Calculated properties

According to r2SCAN on r2SCAN+rVV10 geometries, S-doped 2H-MoSe2 (P63/mmc) with 2.08% of Se sites substituted (6.7×10²⁰ cm⁻³) (layered bulk crystal, periodic neutral dopants, pristine r2SCAN+rVV10 cell, no SOC) (remark: not checked against measurements) has a host-band free-carrier density normalised to the dopant density of 0.00.
At the TASK on r2SCAN geometries level, InP (F-43m) with a substitutional gallium concentration of 1.2×10²¹ cm⁻³ (6.25% of the indium sublattice) (periodically repeated neutral impurity, at the pure host's r2SCAN+rVV10 lattice constants, SOC not included) (remark: not checked against measurements) shows a host-band free-carrier density normalised to the dopant density of 0.00.
According to DFT (r2SCAN), AlP:C (F-43m, N_C = 3.8×10²⁰ cm⁻³, 1.56% of Al sites) (periodic charge-neutral doping, pristine r2SCAN lattice constants, SOC not included) (remark: not checked against measurements; one dopant per cell can't show mixed charge states) has a host-band free-carrier density normalised to the dopant density of 0.00.
At the LAK on r2SCAN geometries level, the P63mc phase of AlN incorporating 3.0×10²¹ Sn atoms per cm³ in place of 6.25% of its Al atoms (periodic charge-neutral doping, pristine r2SCAN lattice constants, SOC not included) (remark: not checked against measurements; one dopant per cell can't show mixed charge states) shows a host-band free-carrier density normalised to the dopant density of 0.00.
According to LAK on r2SCAN geometries, AlAs:O (F-43m, N_O = 6.8×10²⁰ cm⁻³, 3.12% of As sites) (non-SOC calculation, ordered array of charge-neutral dopants, undoped r2SCAN cell parameters, dopant point group 3m) (remark: not checked against measurements; one dopant per cell can't show mixed charge states) has a host-band free-carrier density normalised to the dopant density of 0.00.
According to LAK on r2SCAN geometries, R3m-structured InGaZnO4 with 7.7×10²⁰ S atoms per cubic centimeter in place of 1.56% of its O atoms (Ga and Zn on distinct layers, neutral supercell dopants, site coordinated by 1 Ga + 3 Zn, host r2SCAN lattice constants, 3m site symmetry, SOC neglected) (remark: not checked against measurements; another form is close in energy, and other methods may prefer it) has a host-band free-carrier density normalised to the dopant density of 0.00.
According to DFT (r2SCAN), cubic SrTiO3 (Pm-3m) doped with Hf on 12.5% of the Ti sites (2.1×10²¹ cm⁻³) (periodic charge-neutral doping, pristine r2SCAN lattice constants, SOC not included) (remark: not checked against measurements; forms that distort the whole host were lower) has a host-band free-carrier density normalised to the dopant density of 0.00.
At the TASK on r2SCAN geometries level, hexagonal GaN (P63mc) in which Al substitutes for 1.39% of the Ga (dopant concentration 6.1×10²⁰ cm⁻³) (periodic charge-neutral doping, pristine r2SCAN lattice constants, SOC not included) (remark: not checked against measurements) shows a host-band free-carrier density normalised to the dopant density of 0.00.
At the LAK on r2SCAN geometries level, GaSb:Al (F-43m, N_Al = 5.5×10²⁰ cm⁻³, 3.12% of Ga sites) (periodically repeated neutral impurity, at the pure host's r2SCAN+rVV10 lattice constants, SOC not included) (remark: not checked against measurements) shows a host-band free-carrier density normalised to the dopant density of 0.00.
According to TASK on r2SCAN geometries, W_Mg-doped MgZnO2 (Pmc21) at 12.5% site fraction, 2.6×10²¹ W/cm³ (ordered alloy, neutral dopants in a periodic supercell, undoped r2SCAN lattice parameters, without SOC) (remark: not checked against measurements; the host is distorted throughout the cell; one dopant per cell can't show mixed charge states) has a host-band free-carrier density normalised to the dopant density of 0.00.
At the HSE06 on r2SCAN geometries level, 4H-SiC (space group P6₃mc) in which S replaces 2.78% of the C atoms (1.3×10²¹ cm⁻³) (periodic dopant array (neutral), hexagonal site, first shell 4 Si, lattice not relaxed for doping (undoped r2SCAN), Cs point group at the site, without SOC) (remark: not checked against measurements; another form is close in energy, and other methods may prefer it; one dopant per cell can't show mixed charge states) shows a host-band free-carrier density normalised to the dopant density of 0.00.
At the HSE06 on r2SCAN geometries level, Sc-doped InGaZnO4 (R3m, 11.1% of In sites substituted, 1.4×10²¹ cm⁻³) (crystalline, Ga and Zn in distinct layers, ordered neutral dopants, lattice constants fixed at pristine r2SCAN values, SOC neglected) (remark: not checked against measurements) shows a host-band free-carrier density normalised to the dopant density of 0.00, a calculated band gap of the pristine host of 2.995 eV and a calculated HOMO–LUMO gap of the doped supercell over the sampled k-points of 3.118 eV.
At the TASK on r2SCAN geometries level, 4H-SiC (P63mc) with Mg on 2.78% of the Si sites (1.3×10²¹ cm⁻³) (periodic array of neutral dopants, site beside 4 C (quasi-cubic), at the undoped r2SCAN lattice, site symmetry 3m, no spin-orbit coupling) (remark: not checked against measurements; another form is close in energy, and other methods may prefer it; one dopant per cell can't show mixed charge states) shows a host-band free-carrier density normalised to the dopant density of 0.00.
According to HSE06 on r2SCAN geometries, Sn-substituted diamond (Fd-3m, Sn/(Sn+C) = 0.781%, Sn content 1.4×10²¹ cm⁻³) (periodic charge-neutral doping, pristine r2SCAN lattice constants, SOC not included) (remark: not checked against measurements) has a host-band free-carrier density normalised to the dopant density of 0.00, a calculated band gap of the pristine host of 5.295 eV and a calculated HOMO–LUMO gap of the doped supercell over the sampled k-points of 4.842 eV.
According to DFT (r2SCAN), GaP (F-43m) with O on 1.56% of the P sites (3.9×10²⁰ cm⁻³) (periodic array of neutral dopants, at the undoped r2SCAN lattice, no spin-orbit coupling) (remark: not checked against measurements; one dopant per cell can't show mixed charge states) has a host-band free-carrier density normalised to the dopant density of 0.00.
At the HSE06 on r2SCAN geometries level, β-Ga2O3 (C2/m) with V on 4.17% of the Ga sites (1.6×10²¹ cm⁻³) (periodic array of neutral dopants, site beside 6 O, at the undoped r2SCAN lattice, site symmetry m, no spin-orbit coupling) (remark: not checked against measurements; one dopant per cell can't show mixed charge states) shows a host-band free-carrier density normalised to the dopant density of 0.00.